Relaxed structures from a DFT study of Ni(dmap)2 adsorbed on Ni/Si-terminated NiSi(111) precovered with 3.9 I per nm²

They can include metastable forms and reference structures, such as a clean host or a free molecule. Learned potentials proposed many of the starting structures, and made any amorphous part.

A slab (C10H24I6N2Ni57O2Si64), relaxed in rev-vdW-DF2 with the first 68 atoms held:
165
Lattice="12.7812 0 0 -2.3901 12.0786 0 0 0 30" pbc="T T F"
Si 12.391 1.375 6
Si 5.402 4.395 6
Si 11.195 7.415 6
Si 4.207 10.434 6
Ni 7.761 0.351 6.214
Ni 0.773 3.371 6.214
Ni 6.566 6.391 6.214
Ni -0.422 9.41 6.214
Si 2.795 2.331 6.349
Si 8.588 5.351 6.349
Si 1.6 8.37 6.349
Si 7.393 11.39 6.349
Si 8.068 2.721 6.425
Si 1.08 5.741 6.425
Si 6.873 8.76 6.425
Si -0.115 11.78 6.425
Ni 10.09 1.681 6.56
Ni 3.102 4.701 6.56
Ni 8.895 7.721 6.56
Ni 1.907 10.74 6.56
Si 5.46 0.657 6.774
Si 11.253 3.677 6.774
Si 4.265 6.697 6.774
Si 10.058 9.716 6.774
Ni 4.741 2.824 7.511
Ni 10.534 5.844 7.511
Ni 3.546 8.863 7.511
Ni 9.339 11.883 7.511
Ni 1.213 1.257 7.78
Ni 7.007 4.277 7.78
Ni 0.018 7.296 7.78
Ni 5.811 10.316 7.78
Si 7.483 0.404 8.517
Si 0.494 3.424 8.517
Si 6.288 6.443 8.517
Si -0.701 9.463 8.517
Ni 8.646 2.4 8.731
Ni 1.658 5.42 8.731
Ni 7.451 8.439 8.731
Ni 0.463 11.459 8.731
Si 10.668 1.36 8.866
Si 3.16 1.75 8.942
Si 3.68 4.379 8.866
Si 8.953 4.77 8.942
Si 9.473 7.399 8.866
Si 1.965 7.789 8.942
Si 2.485 10.419 8.866
Si 7.758 10.809 8.942
Ni 5.182 0.71 9.077
Ni 10.975 3.73 9.077
Ni 3.987 6.749 9.077
Ni 9.78 9.769 9.077
Si 6.345 2.706 9.291
Si -0.643 5.725 9.291
Si 5.15 8.745 9.291
Si -1.838 11.765 9.291
Ni -0.167 1.853 10.028
Ni 5.627 4.873 10.028
Ni -1.362 7.892 10.028
Ni 4.432 10.912 10.028
Ni 9.087 0.286 10.296
Ni 2.099 3.305 10.296
Ni 7.892 6.325 10.296
Ni 0.903 9.345 10.296
Si 8.368 2.453 11.033
Si 1.38 5.472 11.033
Si 7.173 8.492 11.033
Si 0.185 11.512 11.033
Ni 3.733 1.442 11.234
Ni 9.515 4.463 11.241
Ni 8.36 10.48 11.222
Ni 2.521 7.499 11.284
Si 5.754 0.366 11.439
Si 11.031 0.779 11.431
Si 11.544 3.397 11.415
Si 4.043 3.809 11.435
Si 4.55 6.424 11.408
Si 9.821 6.856 11.449
Si 2.845 9.862 11.401
Ni 6.045 2.703 11.521
Ni -0.949 5.738 11.539
Si 10.389 9.414 11.494
Ni 4.881 8.79 11.597
Ni -2.13 11.777 11.57
Si 1.458 1.709 11.746
Si 7.205 4.733 11.805
Si 0.199 7.786 11.787
Si 6.073 10.773 11.773
Ni 6.5 6.936 12.593
Ni -0.462 10.018 12.64
Ni 7.638 0.886 12.719
Ni 0.653 3.939 12.701
Ni 9.943 2.313 12.815
Ni 2.92 5.343 12.822
Ni 1.792 11.382 12.85
Ni 8.788 8.409 12.935
Si 3.393 1.334 13.627
Ni 4.553 3.437 13.612
Si 9.165 4.324 13.596
Ni 10.351 6.389 13.608
Si 2.06 7.363 13.626
Ni 3.29 9.413 13.575
Si 8.054 10.47 13.586
Ni 11.52 0.439 13.66
Si 6.59 2.513 13.849
Ni 1.067 1.685 13.92
Si -0.301 5.628 13.858
Si -1.653 11.538 13.877
Si 11.843 2.721 14.01
Ni 6.841 4.715 14.037
Si 4.84 5.812 13.966
Ni -0.277 7.832 13.98
Si 5.154 8.258 13.966
Ni 5.667 10.649 13.95
Si 3.65 11.721 14.104
Si 8.176 6.58 14.16
Si 9.319 0.596 14.28
Si 2.388 3.563 14.263
Si 1.186 9.617 14.325
Si 10.361 8.488 14.642
Ni -0.96 10.081 15.339
O 0.969 9.716 16.024
H 3.151 7.907 16.24
I 6.142 9.514 16.2
H 12.533 0.649 16.26
I 11.611 4.012 16.285
O 10.143 8.214 16.3
H 9.032 10.777 16.387
I 5.361 0.495 16.488
I 7.387 5.757 16.522
I 9.157 1.231 16.714
I 2.698 4.032 16.737
H 3.47 9.606 16.71
H 1.455 0.798 16.796
H -0.303 7.746 16.932
C 0.477 0.353 17.026
H 1.207 6.807 17.011
C 2.96 8.682 16.997
N -1.794 10.95 17.076
H 8.37 8.735 17.177
C 1.49 8.954 17.174
C 9.447 8.898 17.348
C 9.612 10.415 17.253
C 0.673 7.681 17.446
H 3.398 8.332 17.942
H 0.127 0.729 18.005
H 1.363 9.649 18.015
H -0.002 11.211 18.14
H 9.158 10.874 18.155
C -0.945 10.66 18.254
H -1.182 6.167 18.416
H -0.74 9.593 18.356
H 9.422 7.2 18.662
C 9.756 8.247 18.689
H 0.342 5.34 18.851
N 0.394 7.482 18.878
H 10.818 8.262 18.959
C -0.305 6.215 19.074
H -1.453 11.014 19.171
H 2.327 6.741 19.465
H 9.185 8.762 19.477
C 1.575 7.515 19.737
H 2.059 8.5 19.711
H -0.646 6.139 20.118
H 1.258 7.329 20.773

A slab (C10H24I6N2Ni57O2Si64), relaxed in rev-vdW-DF2 with the first 68 atoms held:
165
Lattice="12.7812 0 0 -2.3901 12.0786 0 0 0 30" pbc="T T F"
Si 12.391 1.375 6
Si 5.402 4.395 6
Si 11.195 7.415 6
Si 4.207 10.434 6
Ni 7.761 0.351 6.214
Ni 0.773 3.371 6.214
Ni 6.566 6.391 6.214
Ni -0.422 9.41 6.214
Si 2.795 2.331 6.349
Si 8.588 5.351 6.349
Si 1.6 8.37 6.349
Si 7.393 11.39 6.349
Si 8.068 2.721 6.425
Si 1.08 5.741 6.425
Si 6.873 8.76 6.425
Si -0.115 11.78 6.425
Ni 10.09 1.681 6.56
Ni 3.102 4.701 6.56
Ni 8.895 7.721 6.56
Ni 1.907 10.74 6.56
Si 5.46 0.657 6.774
Si 11.253 3.677 6.774
Si 4.265 6.697 6.774
Si 10.058 9.716 6.774
Ni 4.741 2.824 7.511
Ni 10.534 5.844 7.511
Ni 3.546 8.863 7.511
Ni 9.339 11.883 7.511
Ni 1.213 1.257 7.78
Ni 7.007 4.277 7.78
Ni 0.018 7.296 7.78
Ni 5.811 10.316 7.78
Si 7.483 0.404 8.517
Si 0.494 3.424 8.517
Si 6.288 6.443 8.517
Si -0.701 9.463 8.517
Ni 8.646 2.4 8.731
Ni 1.658 5.42 8.731
Ni 7.451 8.439 8.731
Ni 0.463 11.459 8.731
Si 10.668 1.36 8.866
Si 3.16 1.75 8.942
Si 3.68 4.379 8.866
Si 8.953 4.77 8.942
Si 9.473 7.399 8.866
Si 1.965 7.789 8.942
Si 2.485 10.419 8.866
Si 7.758 10.809 8.942
Ni 5.182 0.71 9.077
Ni 10.975 3.73 9.077
Ni 3.987 6.749 9.077
Ni 9.78 9.769 9.077
Si 6.345 2.706 9.291
Si -0.643 5.725 9.291
Si 5.15 8.745 9.291
Si -1.838 11.765 9.291
Ni -0.167 1.853 10.028
Ni 5.627 4.873 10.028
Ni -1.362 7.892 10.028
Ni 4.432 10.912 10.028
Ni 9.087 0.286 10.296
Ni 2.099 3.305 10.296
Ni 7.892 6.325 10.296
Ni 0.903 9.345 10.296
Si 8.368 2.453 11.033
Si 1.38 5.472 11.033
Si 7.173 8.492 11.033
Si 0.185 11.512 11.033
Ni 3.735 1.44 11.232
Ni 9.514 4.458 11.234
Ni 8.354 10.487 11.224
Ni 2.528 7.497 11.273
Si 5.754 0.366 11.442
Si 11.027 0.785 11.432
Si 11.546 3.399 11.415
Si 4.048 3.806 11.434
Si 4.561 6.426 11.406
Si 2.845 9.863 11.396
Ni 6.05 2.704 11.526
Ni -0.953 5.74 11.544
Si 9.82 6.85 11.459
Si 10.386 9.421 11.478
Ni 4.883 8.791 11.598
Ni -2.133 11.779 11.558
Si 1.459 1.71 11.747
Si 7.206 4.737 11.809
Si 0.204 7.78 11.781
Si 6.069 10.777 11.78
Ni 6.507 6.945 12.602
Ni -0.46 10.003 12.633
Ni 7.641 0.887 12.723
Ni 0.649 3.948 12.705
Ni 9.947 2.324 12.819
Ni 2.931 5.341 12.812
Ni 8.784 8.424 12.921
Ni 1.791 11.374 12.858
Si 3.405 1.346 13.619
Ni 4.566 3.442 13.616
Si 9.186 4.354 13.593
Ni 10.354 6.439 13.644
Si 2.074 7.351 13.601
Ni 3.296 9.408 13.562
Si 8.051 10.48 13.584
Ni 11.533 0.448 13.655
Si -1.615 11.575 13.838
Ni 1.073 1.714 13.923
Si 6.602 2.519 13.855
Si -0.324 5.619 13.87
Si 11.838 2.73 14.028
Ni 6.859 4.726 14.041
Si 4.85 5.811 13.965
Ni -0.265 7.823 13.974
Si 5.144 8.25 13.984
Ni 5.675 10.636 13.962
Si 3.653 11.716 14.1
Si 8.182 6.604 14.172
Si 9.327 0.594 14.282
Si 2.397 3.586 14.261
Si 1.225 9.572 14.36
Si 10.4 8.623 14.531
Ni -0.826 10.165 15.287
O 0.998 9.538 16.066
H 0.683 1.098 16.174
H 2.726 7.261 16.177
O 10.151 8.723 16.212
H 9.455 11.612 16.17
I 11.61 3.968 16.319
I 5.866 9.508 16.28
I 5.366 0.349 16.514
I 7.415 5.803 16.53
H 8.357 9.676 16.492
I 9.121 1.222 16.713
I 2.708 4.06 16.734
H 3.425 8.817 16.72
H -0.613 7.748 16.788
H 2.303 0.758 16.868
C 1.225 0.598 16.991
C 2.712 8.028 16.967
C 9.331 9.612 16.997
C 9.855 11.058 17.035
N -1.458 11.224 16.988
H 0.672 6.552 17.08
C 1.343 8.617 17.17
C 0.271 7.537 17.407
H 0.891 1.047 17.945
H 3.044 7.534 17.894
H 9.459 11.553 17.943
H 1.371 9.284 18.044
H 10.764 6.653 18.193
C -0.822 10.68 18.209
H 0.238 10.963 18.2
H 8.63 8.008 18.256
H -0.911 9.592 18.274
C 9.093 8.997 18.367
N -0.183 7.487 18.805
H -0.869 5.459 18.872
H 10.018 8.889 18.948
H 8.396 9.637 18.93
C -1.247 6.501 18.961
H -1.299 11.133 19.099
H 1.385 6.225 19.547
C 0.892 7.203 19.75
H 1.658 7.99 19.727
H 11.072 6.609 19.954
H 0.476 7.172 20.767

A slab (C10H24I6N2Ni57O2Si64, net moment 0.4 μB), relaxed in rev-vdW-DF2 with the first 68 atoms held:
165
Lattice="12.7812 0 0 -2.3901 12.0786 0 0 0 30" pbc="T T F"
Si 12.391 1.375 6
Si 5.402 4.395 6
Si 11.195 7.415 6
Si 4.207 10.434 6
Ni 7.761 0.351 6.214
Ni 0.773 3.371 6.214
Ni 6.566 6.391 6.214
Ni -0.422 9.41 6.214
Si 2.795 2.331 6.349
Si 8.588 5.351 6.349
Si 1.6 8.37 6.349
Si 7.393 11.39 6.349
Si 8.068 2.721 6.425
Si 1.08 5.741 6.425
Si 6.873 8.76 6.425
Si -0.115 11.78 6.425
Ni 10.09 1.681 6.56
Ni 3.102 4.701 6.56
Ni 8.895 7.721 6.56
Ni 1.907 10.74 6.56
Si 5.46 0.657 6.774
Si 11.253 3.677 6.774
Si 4.265 6.697 6.774
Si 10.058 9.716 6.774
Ni 4.741 2.824 7.511
Ni 10.534 5.844 7.511
Ni 3.546 8.863 7.511
Ni 9.339 11.883 7.511
Ni 1.213 1.257 7.78
Ni 7.007 4.277 7.78
Ni 0.018 7.296 7.78
Ni 5.811 10.316 7.78
Si 7.483 0.404 8.517
Si 0.494 3.424 8.517
Si 6.288 6.443 8.517
Si -0.701 9.463 8.517
Ni 8.646 2.4 8.731
Ni 1.658 5.42 8.731
Ni 7.451 8.439 8.731
Ni 0.463 11.459 8.731
Si 10.668 1.36 8.866
Si 3.16 1.75 8.942
Si 3.68 4.379 8.866
Si 8.953 4.77 8.942
Si 9.473 7.399 8.866
Si 1.965 7.789 8.942
Si 2.485 10.419 8.866
Si 7.758 10.809 8.942
Ni 5.182 0.71 9.077
Ni 10.975 3.73 9.077
Ni 3.987 6.749 9.077
Ni 9.78 9.769 9.077
Si 6.345 2.706 9.291
Si -0.643 5.725 9.291
Si 5.15 8.745 9.291
Si -1.838 11.765 9.291
Ni -0.167 1.853 10.028
Ni 5.627 4.873 10.028
Ni -1.362 7.892 10.028
Ni 4.432 10.912 10.028
Ni 9.087 0.286 10.296
Ni 2.099 3.305 10.296
Ni 7.892 6.325 10.296
Ni 0.903 9.345 10.296
Si 8.368 2.453 11.033
Si 1.38 5.472 11.033
Si 7.173 8.492 11.033
Si 0.185 11.512 11.033
Ni 9.511 4.454 11.237
Ni 8.338 10.5 11.207
Ni 3.731 1.441 11.251
Ni 2.542 7.494 11.28
Si 5.758 0.374 11.431
Si 11.551 3.4 11.409
Si 4.043 3.804 11.435
Si 4.563 6.421 11.409
Si 10.358 9.434 11.415
Si 2.849 9.854 11.404
Si 11.032 0.787 11.46
Ni 6.042 2.712 11.537
Si 9.829 6.833 11.467
Ni -0.939 5.758 11.58
Ni 4.885 8.797 11.612
Ni -2.126 11.798 11.576
Si 1.445 1.711 11.77
Si 7.205 4.749 11.82
Si 0.237 7.754 11.769
Si 6.057 10.787 11.79
Ni 0.711 3.906 12.577
Ni 6.483 6.962 12.617
Ni -0.491 9.95 12.58
Ni 7.631 0.911 12.738
Ni 9.948 2.356 12.806
Ni 2.943 5.334 12.804
Ni 8.752 8.435 12.847
Ni 1.767 11.384 12.836
Si 3.389 1.343 13.647
Ni 4.543 3.448 13.644
Si 9.232 4.407 13.611
Ni 3.281 9.443 13.597
Si 8.065 10.511 13.572
Ni 11.528 0.493 13.684
Ni 10.337 6.511 13.693
Si 2.16 7.346 13.657
Ni 1.054 1.624 13.95
Si 6.61 2.559 13.867
Si 11.882 2.851 14.008
Si -0.523 5.362 13.961
Si 4.838 5.812 13.984
Ni -0.16 7.643 13.955
Si 5.111 8.264 14.025
Si 10.696 8.897 14.015
Ni 5.685 10.662 13.987
Si -1.712 11.431 13.96
Ni 6.875 4.761 14.063
Si 3.663 11.739 14.059
Si 2.337 3.575 14.228
Si 8.167 6.667 14.164
Si 1.119 9.599 14.209
Si 9.33 0.626 14.288
I 5.898 9.463 16.301
I 5.605 0.738 16.4
I 7.458 5.833 16.518
I 9.495 1.349 16.702
I 1.923 4.023 16.677
I 0.741 9.778 16.699
H 8.952 9.289 16.784
H 10.437 10.201 17.217
H 10.019 7.402 17.385
C 9.456 9.849 17.582
H 8.83 10.701 17.874
H 10.12 4.998 17.991
H -1.301 7.968 18.244
C 10.409 7.73 18.362
H 11.684 5.257 18.814
H 5.519 6.62 18.828
N 9.648 8.962 18.753
C 10.59 5.277 18.945
H 4.949 11.192 18.862
H 4.94 8.747 19.264
C 10.122 6.656 19.396
H -1.45 10.076 19.422
Ni 7.99 8.325 19.527
O 7.294 10.002 19.513
O 8.724 6.668 19.635
H 10.317 4.525 19.698
C 10.362 9.719 19.811
H 8.32 0.172 19.901
H 6.579 5.683 19.926
C 5.81 6.463 19.874
C 5.317 11.339 19.889
H 9.74 10.574 20.102
H 10.657 6.907 20.342
C 5.386 8.839 20.267
C 6.155 10.149 20.337
N 6.368 7.719 20.42
H 4.921 6.163 20.457
H 4.454 11.489 20.557
H 10.533 9.075 20.683
H 4.584 8.745 21.023
H 6.475 10.329 21.39
C 6.725 7.509 21.844
H 7.49 6.725 21.895
H 7.125 8.436 22.271
H 5.83 7.201 22.414

A slab (C10H24I6N2Ni57O2Si64), relaxed in rev-vdW-DF2 with the first 68 atoms held:
165
Lattice="12.7812 0 0 -2.3901 12.0786 0 0 0 30" pbc="T T F"
Si 12.391 1.375 6
Si 5.402 4.395 6
Si 11.195 7.415 6
Si 4.207 10.434 6
Ni 7.761 0.351 6.214
Ni 0.773 3.371 6.214
Ni 6.566 6.391 6.214
Ni -0.422 9.41 6.214
Si 2.795 2.331 6.349
Si 8.588 5.351 6.349
Si 1.6 8.37 6.349
Si 7.393 11.39 6.349
Si 8.068 2.721 6.425
Si 1.08 5.741 6.425
Si 6.873 8.76 6.425
Si -0.115 11.78 6.425
Ni 10.09 1.681 6.56
Ni 3.102 4.701 6.56
Ni 8.895 7.721 6.56
Ni 1.907 10.74 6.56
Si 5.46 0.657 6.774
Si 11.253 3.677 6.774
Si 4.265 6.697 6.774
Si 10.058 9.716 6.774
Ni 4.741 2.824 7.511
Ni 10.534 5.844 7.511
Ni 3.546 8.863 7.511
Ni 9.339 11.883 7.511
Ni 1.213 1.257 7.78
Ni 7.007 4.277 7.78
Ni 0.018 7.296 7.78
Ni 5.811 10.316 7.78
Si 7.483 0.404 8.517
Si 0.494 3.424 8.517
Si 6.288 6.443 8.517
Si -0.701 9.463 8.517
Ni 8.646 2.4 8.731
Ni 1.658 5.42 8.731
Ni 7.451 8.439 8.731
Ni 0.463 11.459 8.731
Si 10.668 1.36 8.866
Si 3.16 1.75 8.942
Si 3.68 4.379 8.866
Si 8.953 4.77 8.942
Si 9.473 7.399 8.866
Si 1.965 7.789 8.942
Si 2.485 10.419 8.866
Si 7.758 10.809 8.942
Ni 5.182 0.71 9.077
Ni 10.975 3.73 9.077
Ni 3.987 6.749 9.077
Ni 9.78 9.769 9.077
Si 6.345 2.706 9.291
Si -0.643 5.725 9.291
Si 5.15 8.745 9.291
Si -1.838 11.765 9.291
Ni -0.167 1.853 10.028
Ni 5.627 4.873 10.028
Ni -1.362 7.892 10.028
Ni 4.432 10.912 10.028
Ni 9.087 0.286 10.296
Ni 2.099 3.305 10.296
Ni 7.892 6.325 10.296
Ni 0.903 9.345 10.296
Si 8.368 2.453 11.033
Si 1.38 5.472 11.033
Si 7.173 8.492 11.033
Si 0.185 11.512 11.033
Ni 3.738 1.428 11.239
Ni 9.534 4.461 11.211
Ni 2.519 7.504 11.26
Ni 8.31 10.514 11.317
Si 5.767 0.368 11.405
Si 11.04 0.789 11.353
Si 11.596 3.443 11.382
Si 4.045 3.793 11.43
Si 4.535 6.421 11.396
Si 10.361 9.443 11.427
Si 9.834 6.846 11.455
Ni 4.849 8.758 11.543
Si 2.835 9.864 11.491
Ni 6.053 2.722 11.571
Ni -0.929 5.767 11.592
Ni -2.107 11.794 11.58
Si 1.452 1.729 11.813
Si 7.257 4.714 11.794
Si 0.177 7.811 11.78
Si 5.992 10.825 11.812
Ni 7.706 0.929 12.632
Ni 6.501 6.911 12.609
Ni 9.948 2.337 12.729
Ni 0.693 3.954 12.724
Ni -0.515 10.012 12.685
Ni 2.937 5.312 12.806
Ni 8.747 8.413 12.873
Ni 1.792 11.424 12.927
Ni 11.479 0.418 13.538
Si 3.438 1.421 13.614
Si 9.264 4.384 13.565
Si 1.981 7.256 13.554
Ni 3.387 9.253 13.628
Ni 4.534 3.459 13.671
Ni 10.346 6.498 13.673
Si 5.766 8.748 13.669
Si 8.027 10.467 13.706
Si 11.818 2.681 13.842
Si 6.491 2.417 13.944
Si 4.897 5.716 13.856
Ni 1.083 1.665 14.033
Ni 6.907 4.663 14.037
Si -0.432 5.543 13.997
Ni -0.239 7.778 13.977
Si -1.844 11.367 13.961
Si 3.664 12.034 14.045
Ni 5.69 10.911 14.09
Si 8.188 6.586 14.168
Si 1.196 9.605 14.215
Si 9.365 0.769 14.296
Si 10.518 8.854 14.298
Si 2.384 3.655 14.371
Ni 0.059 3.82 15.369
I 4.324 7.692 15.744
O 9.251 1.375 15.839
H 9.804 3.683 16.048
O 2.108 3.995 16.016
H 11.296 1.426 16.246
I 1.374 0.47 16.301
H 3.948 4.765 16.544
H 10.769 5.772 16.515
I 4.569 11.242 16.468
I 7.499 5.925 16.562
C 10.336 1.706 16.723
H 5.622 3.578 16.729
I 0.931 9.345 16.74
I 9.724 9.155 16.787
C 10.304 3.232 16.919
H 1.923 6.354 17.014
N 11.631 3.904 17.059
C 3.015 4.473 17.058
H 6.233 1.989 17.213
C 11.365 5.344 17.331
H -0.468 5.893 17.4
C 5.569 2.812 17.513
N 4.208 2.321 17.664
C 2.4 5.684 17.743
H 7.777 11.895 17.749
H 9.694 3.485 17.81
C 10.141 0.888 17.993
H -0.155 2.3 18.035
C 3.302 3.376 18.083
C -0.442 3.34 18.23
H 4.811 0.402 18.274
H 10.805 5.453 18.279
H 3.179 6.254 18.272
H 9.164 1.123 18.443
H 2.343 2.91 18.358
H 0.46 3.926 18.419
H 5.96 3.252 18.463
H 1.651 5.394 18.493
C 4.177 1.227 18.627
H 3.151 0.845 18.737
H 10.927 1.088 18.733
H 3.689 3.884 19.003
H 11.69 3.389 19.124
H 4.541 1.546 19.632

A slab (C10H24I6N2Ni57O2Si64), relaxed in rev-vdW-DF2 with the first 68 atoms held:
165
Lattice="12.7812 0 0 -2.3901 12.0786 0 0 0 30" pbc="T T F"
Si 12.391 1.375 6
Si 5.402 4.395 6
Si 11.195 7.415 6
Si 4.207 10.434 6
Ni 7.761 0.351 6.214
Ni 0.773 3.371 6.214
Ni 6.566 6.391 6.214
Ni -0.422 9.41 6.214
Si 2.795 2.331 6.349
Si 8.588 5.351 6.349
Si 1.6 8.37 6.349
Si 7.393 11.39 6.349
Si 8.068 2.721 6.425
Si 1.08 5.741 6.425
Si 6.873 8.76 6.425
Si -0.115 11.78 6.425
Ni 10.09 1.681 6.56
Ni 3.102 4.701 6.56
Ni 8.895 7.721 6.56
Ni 1.907 10.74 6.56
Si 5.46 0.657 6.774
Si 11.253 3.677 6.774
Si 4.265 6.697 6.774
Si 10.058 9.716 6.774
Ni 4.741 2.824 7.511
Ni 10.534 5.844 7.511
Ni 3.546 8.863 7.511
Ni 9.339 11.883 7.511
Ni 1.213 1.257 7.78
Ni 7.007 4.277 7.78
Ni 0.018 7.296 7.78
Ni 5.811 10.316 7.78
Si 7.483 0.404 8.517
Si 0.494 3.424 8.517
Si 6.288 6.443 8.517
Si -0.701 9.463 8.517
Ni 8.646 2.4 8.731
Ni 1.658 5.42 8.731
Ni 7.451 8.439 8.731
Ni 0.463 11.459 8.731
Si 10.668 1.36 8.866
Si 3.16 1.75 8.942
Si 3.68 4.379 8.866
Si 8.953 4.77 8.942
Si 9.473 7.399 8.866
Si 1.965 7.789 8.942
Si 2.485 10.419 8.866
Si 7.758 10.809 8.942
Ni 5.182 0.71 9.077
Ni 10.975 3.73 9.077
Ni 3.987 6.749 9.077
Ni 9.78 9.769 9.077
Si 6.345 2.706 9.291
Si -0.643 5.725 9.291
Si 5.15 8.745 9.291
Si -1.838 11.765 9.291
Ni -0.167 1.853 10.028
Ni 5.627 4.873 10.028
Ni -1.362 7.892 10.028
Ni 4.432 10.912 10.028
Ni 9.087 0.286 10.296
Ni 2.099 3.305 10.296
Ni 7.892 6.325 10.296
Ni 0.903 9.345 10.296
Si 8.368 2.453 11.033
Si 1.38 5.472 11.033
Si 7.173 8.492 11.033
Si 0.185 11.512 11.033
Ni 3.744 1.438 11.203
Ni 9.524 4.462 11.232
Ni 8.354 10.513 11.244
Ni 2.54 7.498 11.251
Si 5.767 0.383 11.429
Si 11.04 0.792 11.363
Si 11.58 3.436 11.388
Si 4.042 3.809 11.438
Si 4.572 6.437 11.401
Si 9.84 6.838 11.447
Si 10.38 9.445 11.422
Si 2.839 9.865 11.421
Ni 6.047 2.719 11.545
Ni -0.916 5.763 11.594
Ni 4.881 8.796 11.593
Ni -2.11 11.8 11.553
Si 1.469 1.724 11.815
Si 7.213 4.75 11.811
Si 0.232 7.786 11.773
Si 6.053 10.784 11.796
Ni 6.509 6.959 12.612
Ni 7.644 0.914 12.747
Ni 0.7 3.952 12.708
Ni -0.542 10.01 12.736
Ni 9.919 2.307 12.757
Ni 2.958 5.366 12.797
Ni 8.778 8.415 12.853
Ni 1.767 11.421 12.87
Ni 11.477 0.395 13.543
Si 3.474 1.449 13.565
Si 9.233 4.378 13.583
Si 2.14 7.385 13.609
Ni 3.309 9.462 13.598
Si 8.015 10.439 13.597
Ni 4.585 3.507 13.654
Ni 10.365 6.464 13.652
Si 11.811 2.661 13.831
Si 6.634 2.556 13.919
Si -1.769 11.476 13.931
Ni 1.107 1.708 14.037
Si -0.392 5.541 13.981
Si 4.877 5.849 13.952
Ni -0.171 7.757 13.952
Si 5.15 8.293 14.024
Ni 5.692 10.643 14.002
Si 3.693 11.758 14.043
Ni 6.898 4.759 14.054
Si 8.202 6.653 14.164
Si 10.593 8.813 14.204
Si 9.335 0.635 14.314
Si 2.411 3.695 14.324
Si 1.167 9.634 14.27
Ni 0.07 3.799 15.341
O 9.273 1.159 15.889
H 9.777 3.509 16.021
O 2.158 4.094 15.951
H 11.337 1.306 16.193
I 1.466 0.555 16.332
I 5.845 0.975 16.34
H 2.895 6.64 16.31
H 10.646 5.648 16.403
I 5.822 9.548 16.376
H 4.134 4.472 16.452
I 7.401 5.891 16.524
C 10.392 1.56 16.712
I 10.087 9.067 16.723
I 1.349 9.613 16.786
C 10.311 3.091 16.889
C 3.141 4.576 16.931
N 11.607 3.843 16.998
C 11.258 5.272 17.232
C 2.829 6.029 17.223
H -0.605 5.872 17.293
H 1.811 6.135 17.63
H 9.706 3.331 17.786
H 7.969 11.767 17.779
H 2.6 2.719 17.852
C 10.288 0.762 18.003
H -0.051 2.355 18.027
H 3.534 6.447 17.958
C -0.406 3.381 18.178
C 3.112 3.644 18.155
H 10.689 5.373 18.175
H 0.457 4.04 18.316
H 9.316 0.957 18.482
N 4.431 3.263 18.648
H 5.277 5.192 18.561
H 11.091 1.019 18.707
H 2.508 4.109 18.974
H 3.845 1.285 19.056
H 11.742 3.429 19.084
C 5.135 4.37 19.275
C 4.321 2.136 19.565
H 6.13 4.034 19.603
H 5.325 1.826 19.89
H 4.59 4.769 20.163
H 3.725 2.383 20.474
